r2SCAN+rVV10 gives an As• defect bonded to one each of Al, Ga and In near the Al₂O₃/In₀.₅Ga₀.₅As(001) (As-terminated) interface (1.1 Å into the In0.5Ga0.5As from interface 1, the upper As-terminated (001) face of In0.5Ga0.5As against Al2O3, total charge 0, reaction: among the atoms of As• + HF, a step that breaks F-H and forms As-H) (remark: one path at one site in one model; not checked against measurements) a reaction energy (final less initial state) of -0.70 eV.